Computed values

Formula, Space group, Case, Method, Remark, Result
SrAg6F8, R-3, -3% [1-100] uniaxial strain, PBEsol, doubtful, static dielectric constant κ 12.0
AuGaTe2, I-42d, +3.6% [110] uniaxial strain, HSE06, -, "E_strain 6.536 meV/atom; σ (uniaxial, tension positive) 1.926 GPa"
SrBr3, P-1, -, TASK, -, theoretical band gap Eg 2.31 eV
In2Ga2AsSb3, Pmm2, (100) plane strained biaxially by -2%, SevenNet-0 (machine-learned potential), without LO-TO splitting, highest-frequency Γ mode without LO–TO splitting 198 cm^-1